With r²SCAN with spin–orbit coupling, we obtain for the manganese chromium selenide Mn₄CrSe₈ (R3̄m) a magnetocrystalline anisotropy K of 0.063 MJ/m³, a MCA energy of 0.022 meV per magnetic atom, a magnetocrystalline anisotropy field μ₀H_A of 0.21 T, a hardness parameter κ of 0.37 and a BH_max limit of 91 kJ/m³.
Calculations on EuCuTeF (P4/nmm) with r²SCAN with spin–orbit coupling yield a magnetocrystalline anisotropy K of -0.44 MJ/m³ and a MCA energy of -0.22 meV per magnetic atom.
With r²SCAN with spin–orbit coupling, we obtain for the lithium chromium tungsten oxide LiCrW₂O₈ (C2/c) a magnetocrystalline anisotropy K of 0.051 MJ/m³ and a MCA energy of 0.041 meV per magnetic atom.
Calculations on the potassium copper chromium selenide K₂CuCrSe₄ (Fddd) with r²SCAN with spin–orbit coupling yield a magnetocrystalline anisotropy K of 0.097 MJ/m³ and a MCA energy of 0.13 meV per magnetic atom.